Relaxed structures from a DFT study of Pd on Ti's site at the coherent twin boundary through the cations on (111) in TiN (Fm-3m)

They can include metastable forms and reference structures, such as a clean host or a free molecule. Learned potentials proposed many of the starting structures, and made any amorphous part.

A guest at one site (N126PdTi125), relaxed in r2SCAN:
252
Lattice="8.9782 0 0 -4.4891 7.7754 0 0 0 34.3876" pbc="T T T"
Ti 1.497 0.865 1.138
Ti 4.491 0.867 1.149
Ti 7.482 0.867 1.149
Ti -0.002 3.456 1.149
Ti 2.996 3.456 1.149
Ti 5.986 3.456 1.135
Ti -1.497 6.046 1.149
Ti 1.497 6.048 1.118
Ti 4.492 6.046 1.149
N 0.002 1.728 2.366
N 2.993 1.728 2.366
N 5.987 1.732 2.36
N -1.498 4.319 2.36
N 1.497 4.314 2.355
N 4.493 4.319 2.36
N -2.992 6.913 2.366
N -0.005 6.915 2.355
N 2.999 6.915 2.355
Ti 0.015 0.009 3.592
Ti 2.979 0.009 3.592
Ti 1.497 2.576 3.592
Ti 4.498 2.597 3.58
Ti 7.475 2.597 3.58
Ti 0.011 5.19 3.564
Ti 2.984 5.19 3.564
Ti 5.987 5.175 3.58
Ti 1.497 7.765 3.564
N 1.497 0.865 4.839
N 4.489 0.873 4.81
N 7.484 0.873 4.81
N -0.006 3.451 4.81
N 3 3.451 4.81
N 5.986 3.456 4.822
N -1.503 6.045 4.81
N 1.497 6.048 4.759
N 4.498 6.045 4.81
Ti 5.987 1.732 6.036
Ti -1.499 4.318 6.036
Ti 4.494 4.318 6.036
Ti 1.497 4.361 5.989
Ti 0.036 6.892 5.989
Ti 2.958 6.892 5.989
Ti 0.024 1.715 6.077
Ti 2.971 1.715 6.078
Ti -2.992 6.938 6.077
N -1.481 2.584 7.238
N 4.476 2.584 7.238
N 1.497 2.742 7.163
N -2.992 5.201 7.238
N 0.004 5.186 7.221
N 2.991 5.186 7.221
N -1.366 7.701 7.163
N 4.361 7.701 7.163
N 1.497 7.773 7.221
Ti 4.496 0.826 8.524
Ti 7.477 0.826 8.524
Pd 1.497 0.865 8.524
Ti 0.031 3.481 8.524
Ti 2.964 3.481 8.524
Ti 5.987 3.456 8.524
Ti 1.497 6.048 8.524
Ti -1.459 6.062 8.524
Ti 4.454 6.062 8.524
N -1.481 2.584 9.811
N 4.476 2.584 9.811
N -2.992 5.201 9.811
N 0.004 5.186 9.827
N 2.991 5.186 9.827
N 1.497 7.773 9.827
N 1.497 2.742 9.886
N -1.366 7.701 9.886
N 4.361 7.701 9.886
Ti 0.024 1.715 10.971
Ti 2.971 1.715 10.971
Ti 5.987 1.732 11.012
Ti -1.499 4.318 11.013
Ti 4.494 4.318 11.012
Ti -2.992 6.938 10.971
Ti 1.497 4.361 11.059
Ti 0.036 6.892 11.059
Ti 2.958 6.892 11.059
N 1.497 0.865 12.21
N 4.489 0.873 12.239
N 7.484 0.873 12.239
N -0.006 3.451 12.239
N 3 3.451 12.239
N 5.986 3.456 12.226
N -1.503 6.045 12.239
N 4.498 6.045 12.239
N 1.497 6.048 12.289
Ti 0.015 0.009 13.456
Ti 2.979 0.009 13.456
Ti 1.497 2.576 13.456
Ti 4.498 2.597 13.468
Ti 7.475 2.597 13.468
Ti 0.011 5.19 13.485
Ti 2.984 5.19 13.485
Ti 5.987 5.175 13.468
Ti 1.497 7.765 13.485
N 0.002 1.728 14.682
N 2.993 1.728 14.682
N 5.987 1.732 14.689
N -1.498 4.319 14.689
N 1.497 4.314 14.694
N 4.493 4.319 14.689
N -2.992 6.913 14.682
N -0.005 6.915 14.694
N 2.999 6.915 14.694
Ti 1.497 0.865 15.91
Ti 4.491 0.867 15.899
Ti 7.482 0.867 15.899
Ti -0.002 3.456 15.899
Ti 2.996 3.456 15.899
Ti 5.986 3.456 15.913
Ti -1.497 6.046 15.899
Ti 1.497 6.048 15.93
Ti 4.492 6.046 15.899
N 0.001 0 17.126
N 2.994 0 17.126
N 5.987 0.003 17.128
N -1.494 2.592 17.128
N 1.497 2.593 17.126
N 4.489 2.592 17.128
N -2.992 5.186 17.128
N -0.001 5.183 17.128
N 2.996 5.183 17.128
Ti 5.987 1.725 18.348
Ti -1.492 4.322 18.348
Ti 4.487 4.322 18.348
Ti 0.001 1.729 18.351
Ti 2.994 1.729 18.351
Ti 1.497 4.317 18.351
Ti -2.992 6.912 18.351
Ti -0.002 6.914 18.351
Ti 2.996 6.914 18.351
N 1.497 0.865 19.566
N 4.49 0.865 19.568
N 7.483 0.865 19.568
N 0.001 3.456 19.568
N 2.994 3.456 19.568
N 5.987 3.456 19.565
N -1.495 6.048 19.568
N 1.497 6.048 19.565
N 4.49 6.048 19.568
Ti 0.001 0.001 20.78
Ti 2.994 0.001 20.78
Ti 5.987 0.001 20.782
Ti -1.495 2.592 20.781
Ti 1.497 2.592 20.78
Ti 4.49 2.592 20.781
Ti -2.992 5.185 20.781
Ti 0.001 5.184 20.782
Ti 2.994 5.184 20.782
N 0.001 1.728 22.017
N 2.994 1.728 22.017
N 5.987 1.728 22.017
N -1.495 4.32 22.017
N 1.497 4.319 22.017
N 4.49 4.32 22.017
N -2.992 6.912 22.017
N 0 6.912 22.017
N 2.994 6.912 22.017
Ti 1.497 0.865 23.235
Ti 4.491 0.864 23.237
Ti 7.482 0.864 23.237
Ti 0.001 3.457 23.237
Ti 2.994 3.457 23.237
Ti 5.987 3.456 23.234
Ti -1.495 6.048 23.237
Ti 1.497 6.048 23.235
Ti 4.49 6.048 23.237
N 0.001 0 24.425
N 2.994 0 24.425
N 5.987 0.001 24.425
N -1.495 2.592 24.425
N 1.497 2.593 24.425
N 4.49 2.592 24.425
N -2.992 5.184 24.425
N 0.001 5.184 24.425
N 2.994 5.184 24.425
Ti 0.001 1.729 25.718
Ti 2.994 1.729 25.718
Ti 5.987 1.729 25.718
Ti -1.496 4.32 25.718
Ti 1.497 4.32 25.718
Ti 4.491 4.32 25.718
Ti -2.992 6.912 25.718
Ti 0.001 6.912 25.718
Ti 2.994 6.912 25.718
N 0.001 0 27.011
N 2.994 0 27.011
N 5.987 0.001 27.011
N -1.495 2.592 27.011
N 1.497 2.593 27.011
N 4.49 2.592 27.012
N -2.992 5.184 27.011
N 0.001 5.184 27.011
N 2.994 5.184 27.011
Ti 1.497 0.865 28.201
Ti 4.491 0.864 28.199
Ti 7.482 0.864 28.199
Ti 0.001 3.457 28.199
Ti 2.994 3.457 28.199
Ti 5.987 3.456 28.202
Ti -1.495 6.048 28.199
Ti 1.497 6.048 28.201
Ti 4.49 6.048 28.199
N 0.001 1.728 29.419
N 2.994 1.728 29.419
N 5.987 1.728 29.419
N -1.495 4.32 29.419
N 1.497 4.319 29.419
N 4.49 4.32 29.419
N -2.992 6.912 29.419
N 0 6.912 29.419
N 2.994 6.912 29.419
Ti 0.001 0.001 30.656
Ti 2.994 0.001 30.656
Ti 5.987 0.001 30.654
Ti -1.495 2.592 30.655
Ti 1.497 2.592 30.656
Ti 4.49 2.592 30.655
Ti -2.992 5.185 30.655
Ti 0.001 5.184 30.654
Ti 2.994 5.184 30.654
N 1.497 0.865 31.87
N 4.49 0.865 31.868
N 7.483 0.865 31.868
N 0.001 3.456 31.868
N 2.994 3.456 31.868
N 5.987 3.456 31.871
N -1.495 6.048 31.868
N 1.497 6.048 31.871
N 4.49 6.048 31.868
Ti 0.001 1.729 33.085
Ti 2.994 1.729 33.085
Ti 5.987 1.725 33.088
Ti -1.492 4.322 33.088
Ti 1.497 4.317 33.086
Ti 4.487 4.322 33.088
Ti -2.992 6.912 33.085
Ti -0.002 6.914 33.086
Ti 2.996 6.914 33.085
N 0.001 0 34.31
N 2.994 0 34.31
N 5.987 0.003 34.308
N -1.494 2.592 34.308
N 1.497 2.593 34.31
N 4.489 2.592 34.308
N -2.992 5.186 34.308
N -0.001 5.183 34.308
N 2.996 5.183 34.308

A guest at one site (N126PdTi125), relaxed in r2SCAN:
252
Lattice="8.9782 0 0 -4.4891 7.7754 0 0 0 34.3876" pbc="T T T"
Ti 1.496 0.864 1.139
Ti 4.49 0.866 1.146
Ti 7.481 0.866 1.146
Ti -0.002 3.456 1.146
Ti 2.995 3.456 1.146
Ti 5.985 3.456 1.135
Ti -1.498 6.046 1.146
Ti 1.496 6.048 1.124
Ti 4.49 6.046 1.146
N 0.001 1.728 2.363
N 2.992 1.728 2.363
N 5.985 1.731 2.358
N -1.499 4.318 2.358
N 1.496 4.314 2.355
N 4.492 4.318 2.358
N -2.993 6.912 2.363
N -0.005 6.914 2.355
N 2.998 6.914 2.355
Ti 0.01 0.006 3.583
Ti 2.983 0.006 3.583
Ti 1.496 2.58 3.583
Ti 4.495 2.595 3.578
Ti 7.476 2.595 3.578
Ti 0.007 5.188 3.563
Ti 2.986 5.188 3.563
Ti 5.985 5.177 3.578
Ti 1.496 7.767 3.563
N 1.496 0.864 4.816
N 4.49 0.869 4.806
N 7.481 0.869 4.806
N -0.004 3.454 4.806
N 2.997 3.454 4.806
N 5.985 3.456 4.819
N -1.5 6.044 4.806
N 1.496 6.048 4.762
N 4.493 6.044 4.806
Ti 5.985 1.733 6.035
Ti -1.501 4.317 6.035
Ti 4.494 4.317 6.035
Ti 1.496 4.354 5.997
Ti 0.029 6.894 5.997
Ti 2.963 6.894 5.997
Ti 0.027 1.712 6.063
Ti 2.966 1.712 6.063
Ti -2.993 6.943 6.063
N -1.483 2.584 7.231
N 4.476 2.584 7.231
N 1.496 2.698 7.154
N -2.993 5.199 7.231
N 0.001 5.184 7.219
N 2.991 5.184 7.219
N -1.405 7.722 7.154
N 4.397 7.722 7.154
N 1.496 7.774 7.219
Ti 4.491 0.829 8.511
Ti 7.48 0.829 8.511
Ti 0.029 3.475 8.511
Ti 2.963 3.475 8.511
Ti 5.985 3.456 8.527
Ti 1.496 6.048 8.524
Ti -1.465 6.064 8.511
Ti 4.458 6.064 8.511
Pd 1.496 0.864 8.899
N -1.483 2.584 9.809
N 4.476 2.584 9.809
N -2.993 5.199 9.809
N 0.004 5.186 9.826
N 2.989 5.186 9.826
N 1.496 7.771 9.826
N 1.496 2.774 9.863
N -1.339 7.684 9.863
N 4.331 7.684 9.863
Ti 0.001 1.727 11
Ti 2.992 1.727 11
Ti 5.985 1.728 11.012
Ti -1.497 4.319 11.012
Ti 4.49 4.319 11.012
Ti -2.993 6.912 11
Ti 1.496 4.357 11.064
Ti 0.033 6.893 11.064
Ti 2.96 6.893 11.064
N 1.496 0.864 12.209
N 4.486 0.874 12.24
N 7.485 0.874 12.24
N -0.007 3.448 12.24
N 3 3.448 12.24
N 5.985 3.456 12.227
N -1.507 6.045 12.24
N 4.499 6.045 12.24
N 1.496 6.048 12.28
Ti 0.015 0.008 13.463
Ti 2.978 0.008 13.463
Ti 1.496 2.575 13.463
Ti 4.499 2.598 13.475
Ti 7.472 2.598 13.475
Ti 0.009 5.189 13.485
Ti 2.984 5.189 13.485
Ti 5.985 5.172 13.475
Ti 1.496 7.765 13.485
N 0.001 1.727 14.686
N 2.992 1.727 14.686
N 5.985 1.73 14.692
N -1.499 4.318 14.692
N 1.496 4.315 14.697
N 4.491 4.318 14.692
N -2.993 6.912 14.686
N -0.004 6.914 14.697
N 2.997 6.914 14.697
Ti 1.496 0.864 15.916
Ti 4.49 0.867 15.902
Ti 7.481 0.867 15.902
Ti -0.003 3.455 15.902
Ti 2.996 3.455 15.902
Ti 5.985 3.456 15.916
Ti -1.498 6.045 15.902
Ti 1.496 6.048 15.931
Ti 4.491 6.045 15.902
N 0 0 17.128
N 2.993 0 17.128
N 5.985 0.001 17.13
N -1.495 2.591 17.131
N 1.496 2.592 17.128
N 4.488 2.591 17.131
N -2.993 5.185 17.131
N -0.001 5.183 17.13
N 2.994 5.183 17.13
Ti 0 1.728 18.354
Ti 2.993 1.728 18.354
Ti 5.985 1.724 18.35
Ti -1.493 4.321 18.35
Ti 1.496 4.317 18.352
Ti 4.486 4.321 18.35
Ti -2.993 6.911 18.354
Ti -0.003 6.913 18.352
Ti 2.995 6.913 18.352
N 1.496 0.864 19.569
N 4.489 0.864 19.57
N 7.482 0.864 19.57
N 0 3.456 19.57
N 2.993 3.456 19.57
N 5.985 3.456 19.567
N -1.496 6.047 19.57
N 1.496 6.048 19.567
N 4.489 6.047 19.57
Ti -0.001 0 20.782
Ti 2.993 0 20.782
Ti 5.985 0 20.785
Ti -1.496 2.592 20.783
Ti 1.496 2.592 20.782
Ti 4.489 2.592 20.783
Ti -2.993 5.184 20.783
Ti 0 5.183 20.785
Ti 2.993 5.183 20.785
N 0 1.728 22.019
N 2.993 1.728 22.019
N 5.985 1.728 22.019
N -1.496 4.32 22.019
N 1.496 4.319 22.018
N 4.489 4.32 22.019
N -2.993 6.912 22.019
N -0.001 6.912 22.018
N 2.994 6.912 22.018
Ti 1.496 0.864 23.237
Ti 4.49 0.863 23.238
Ti 7.481 0.863 23.238
Ti 0 3.457 23.238
Ti 2.993 3.457 23.238
Ti 5.985 3.456 23.234
Ti -1.496 6.047 23.238
Ti 1.496 6.048 23.235
Ti 4.488 6.047 23.238
N 0 0 24.426
N 2.993 0 24.426
N 5.985 0 24.426
N -1.496 2.592 24.425
N 1.496 2.592 24.426
N 4.489 2.592 24.425
N -2.993 5.184 24.425
N 0 5.184 24.426
N 2.993 5.184 24.426
Ti 0 1.728 25.719
Ti 2.993 1.728 25.719
Ti 5.985 1.728 25.719
Ti -1.497 4.319 25.719
Ti 1.496 4.32 25.719
Ti 4.49 4.319 25.719
Ti -2.993 6.912 25.719
Ti 0 6.911 25.719
Ti 2.993 6.911 25.719
N 0 0 27.012
N 2.993 0 27.012
N 5.985 0 27.012
N -1.496 2.592 27.012
N 1.496 2.592 27.012
N 4.489 2.592 27.012
N -2.993 5.184 27.012
N 0 5.184 27.012
N 2.993 5.184 27.012
Ti 1.496 0.864 28.202
Ti 4.489 0.864 28.199
Ti 7.482 0.864 28.199
Ti 0 3.456 28.199
Ti 2.993 3.456 28.199
Ti 5.985 3.456 28.201
Ti -1.496 6.048 28.199
Ti 1.496 6.048 28.199
Ti 4.489 6.048 28.199
N 0 1.728 29.418
N 2.993 1.728 29.418
N 5.985 1.728 29.418
N -1.496 4.32 29.418
N 1.496 4.319 29.418
N 4.489 4.32 29.418
N -2.993 6.911 29.418
N -0.001 6.912 29.418
N 2.993 6.912 29.418
Ti 0.001 0 30.655
Ti 2.992 0 30.655
Ti 5.985 0 30.654
Ti -1.496 2.591 30.655
Ti 1.496 2.591 30.655
Ti 4.488 2.591 30.655
Ti -2.993 5.185 30.655
Ti 0 5.184 30.654
Ti 2.993 5.184 30.654
N 1.496 0.864 31.869
N 4.489 0.864 31.868
N 7.482 0.864 31.868
N 0 3.456 31.868
N 2.993 3.456 31.868
N 5.985 3.456 31.87
N -1.496 6.047 31.868
N 1.496 6.048 31.87
N 4.489 6.047 31.868
Ti -0.001 1.728 33.084
Ti 2.994 1.728 33.084
Ti 5.985 1.726 33.086
Ti -1.495 4.321 33.086
Ti 1.496 4.317 33.083
Ti 4.487 4.321 33.086
Ti -2.993 6.91 33.084
Ti -0.002 6.913 33.083
Ti 2.995 6.913 33.083
N 0 0 34.308
N 2.993 0 34.308
N 5.985 0.002 34.305
N -1.495 2.591 34.307
N 1.496 2.592 34.308
N 4.488 2.591 34.307
N -2.993 5.185 34.307
N -0.002 5.183 34.305
N 2.994 5.183 34.305

A guest at one site (N126PdTi125), relaxed in r2SCAN:
252
Lattice="8.9782 0 0 -4.4891 7.7754 0 0 0 34.3876" pbc="T T T"
Pd 1.496 0.864 0.76
Ti 5.985 3.456 1.146
Ti 1.496 6.048 1.122
Ti 4.449 0.863 1.174
Ti 7.522 0.863 1.174
Ti 0.021 3.422 1.174
Ti 2.972 3.422 1.174
Ti -1.515 6.082 1.174
Ti 4.508 6.082 1.174
N 5.985 1.724 2.373
N -1.493 4.322 2.373
N 1.496 4.318 2.376
N 4.485 4.322 2.373
N -0.001 6.912 2.376
N 2.994 6.912 2.376
N -0.074 1.77 2.475
N 3.067 1.77 2.475
N -2.993 6.826 2.475
Ti 0.025 0.015 3.572
Ti 2.967 0.015 3.572
Ti 1.496 2.563 3.572
Ti 4.532 2.617 3.641
Ti 7.439 2.617 3.641
Ti 5.985 5.134 3.641
Ti 0.007 5.188 3.584
Ti 2.985 5.188 3.584
Ti 1.496 7.767 3.584
N 1.496 0.864 4.84
N 4.489 0.859 4.839
N 7.482 0.859 4.839
N 0.004 3.458 4.839
N 2.989 3.458 4.839
N 1.496 6.048 4.833
N -1.493 6.05 4.839
N 4.485 6.05 4.839
N 5.985 3.456 4.88
Ti 0.005 1.725 6.062
Ti 2.988 1.725 6.062
Ti 5.985 1.743 6.058
Ti -1.509 4.312 6.058
Ti 1.496 4.326 6.056
Ti 4.502 4.312 6.058
Ti -2.993 6.917 6.062
Ti 0.005 6.908 6.056
Ti 2.987 6.908 6.056
N 2.994 -0.001 7.244
N 8.977 -0.001 7.244
N 1.496 2.593 7.244
N 0.001 5.184 7.245
N 2.992 5.184 7.245
N 1.496 7.774 7.245
N -1.492 2.589 7.251
N 4.484 2.589 7.251
N -2.993 5.189 7.251
Ti 1.496 0.864 8.538
Ti 4.49 0.862 8.537
Ti 7.481 0.862 8.537
Ti 0.001 3.457 8.537
Ti 2.991 3.457 8.537
Ti 5.985 3.456 8.55
Ti -1.494 6.048 8.537
Ti 1.496 6.048 8.543
Ti 4.487 6.048 8.537
N 0 0 9.831
N 2.993 0 9.831
N 5.985 0 9.832
N -1.495 2.591 9.833
N 1.496 2.592 9.831
N 4.487 2.591 9.833
N -2.993 5.186 9.833
N 0 5.184 9.832
N 2.992 5.184 9.832
Ti -0.001 1.728 11.017
Ti 2.994 1.728 11.017
Ti 5.985 1.727 11.019
Ti -1.496 4.32 11.019
Ti 1.496 4.32 11.019
Ti 4.489 4.32 11.019
Ti -2.993 6.91 11.017
Ti 0 6.912 11.019
Ti 2.993 6.912 11.019
N 1.496 0.864 12.236
N 4.489 0.864 12.237
N 7.482 0.864 12.237
N 0 3.455 12.237
N 2.993 3.455 12.237
N 5.985 3.456 12.236
N -1.497 6.048 12.237
N 1.496 6.048 12.236
N 4.49 6.048 12.237
Ti 0 0 13.474
Ti 2.992 0 13.474
Ti -1.496 2.592 13.474
Ti 1.496 2.591 13.474
Ti 4.489 2.592 13.474
Ti -2.993 5.184 13.474
Ti 0.001 5.184 13.474
Ti 2.992 5.184 13.474
Ti 1.496 7.774 13.474
N 0 1.728 14.686
N 2.993 1.728 14.686
N 5.985 1.728 14.686
N -1.496 4.32 14.686
N 1.496 4.319 14.687
N 4.489 4.32 14.686
N -2.993 6.912 14.686
N 0 6.912 14.687
N 2.993 6.912 14.687
Ti 1.496 0.864 15.9
Ti 4.489 0.864 15.9
Ti 7.482 0.864 15.9
Ti 0 3.456 15.9
Ti 2.993 3.456 15.9
Ti 5.985 3.456 15.901
Ti -1.496 6.047 15.9
Ti 1.496 6.048 15.901
Ti 4.489 6.047 15.9
N 0 0 17.124
N 2.993 0 17.124
N 5.985 0 17.124
N -1.496 2.592 17.124
N 1.496 2.592 17.124
N 4.489 2.592 17.124
N -2.993 5.184 17.124
N 0 5.184 17.124
N 2.993 5.184 17.124
Ti 0 1.728 18.348
Ti 2.993 1.728 18.348
Ti 5.985 1.728 18.347
Ti -1.496 4.32 18.347
Ti 1.496 4.32 18.348
Ti 4.489 4.32 18.347
Ti -2.993 6.911 18.348
Ti 0 6.911 18.348
Ti 2.993 6.911 18.348
N 1.496 0.864 19.561
N 4.489 0.864 19.562
N 7.482 0.864 19.562
N 0 3.456 19.562
N 2.993 3.456 19.562
N 5.985 3.456 19.561
N -1.496 6.048 19.562
N 1.496 6.048 19.562
N 4.489 6.048 19.562
Ti 0.001 0.001 20.775
Ti 2.992 0.001 20.775
Ti 5.985 0 20.774
Ti -1.497 2.592 20.775
Ti 1.496 2.591 20.775
Ti 4.49 2.592 20.775
Ti -2.993 5.183 20.775
Ti 0 5.184 20.774
Ti 2.993 5.184 20.774
N 0 1.728 22.011
N 2.993 1.728 22.011
N 5.985 1.728 22.011
N -1.496 4.32 22.011
N 1.496 4.32 22.012
N 4.489 4.32 22.011
N -2.993 6.912 22.011
N 0 6.911 22.012
N 2.992 6.911 22.012
Ti 1.496 0.864 23.231
Ti 4.489 0.864 23.228
Ti 7.482 0.864 23.228
Ti -0.001 3.456 23.228
Ti 2.993 3.456 23.228
Ti 5.985 3.456 23.23
Ti -1.497 6.047 23.228
Ti 1.496 6.048 23.232
Ti 4.49 6.047 23.228
N 0 0 24.417
N 2.993 0 24.417
N -1.497 2.592 24.416
N 1.496 2.592 24.417
N 4.489 2.592 24.416
N -2.993 5.183 24.416
N 0.001 5.184 24.416
N 2.992 5.184 24.416
N 1.496 7.774 24.416
Ti 0 1.728 25.709
Ti 2.992 1.728 25.709
Ti 5.985 1.727 25.711
Ti -1.495 4.32 25.711
Ti 1.496 4.317 25.71
Ti 4.488 4.32 25.711
Ti -2.993 6.912 25.709
Ti -0.002 6.913 25.71
Ti 2.995 6.913 25.71
N 0 0 27.004
N 2.993 0 27.004
N 5.985 0.001 27.003
N -1.496 2.592 27
N 1.496 2.592 27.004
N 4.489 2.592 27
N -2.993 5.184 27
N -0.001 5.183 27.003
N 2.993 5.183 27.003
Ti 1.496 0.864 28.188
Ti 4.488 0.868 28.193
Ti 7.483 0.868 28.193
Ti -0.003 3.453 28.193
Ti 2.996 3.453 28.193
Ti 5.985 3.456 28.188
Ti -1.501 6.046 28.193
Ti 1.496 6.048 28.169
Ti 4.493 6.046 28.193
N 0 1.728 29.411
N 2.993 1.728 29.411
N 5.985 1.73 29.405
N -1.498 4.319 29.405
N 1.496 4.318 29.4
N 4.491 4.319 29.405
N -2.993 6.911 29.411
N -0.002 6.912 29.4
N 2.994 6.912 29.4
Ti 0.011 0.006 30.649
Ti 2.982 0.006 30.649
Ti 1.496 2.58 30.649
Ti 4.498 2.597 30.644
Ti 7.473 2.597 30.644
Ti 0.002 5.185 30.637
Ti 2.99 5.185 30.637
Ti 5.985 5.174 30.644
Ti 1.496 7.773 30.637
N 1.496 6.048 31.828
N 1.496 0.864 31.883
N 4.486 0.873 31.86
N 7.485 0.873 31.86
N -0.006 3.448 31.86
N 2.999 3.448 31.86
N 5.985 3.456 31.872
N -1.506 6.046 31.86
N 4.498 6.046 31.86
Ti 1.496 4.357 33.021
Ti 0.032 6.893 33.021
Ti 2.961 6.893 33.021
Ti -0.013 1.735 33.088
Ti 3.005 1.735 33.088
Ti 5.985 1.722 33.094
Ti -1.491 4.323 33.094
Ti 4.484 4.323 33.094
Ti -2.993 6.897 33.088
N 1.496 2.776 34.237
N -1.337 7.683 34.237
N 4.33 7.683 34.237
N 5.985 0.003 34.313
N -1.489 2.588 34.323
N 4.482 2.588 34.323
N -2.993 5.192 34.323
N -0.003 5.182 34.313
N 2.995 5.182 34.313
